Computed values

Calculations on SrNa2S2 (space group P-3m1) with HSE06 yield a calculated bandgap of 3.9 eV. With HSE06+D3, we obtain for IBr3 (space group P-1) a calculated bandgap of 2.3 eV.